Calculated properties

| compound | symmetry | theory | enthalpy of formation [eV atom⁻¹] |
|---|---|---|---|
| K2NiPbO4 | P2/m | PBEsol | -1.10 |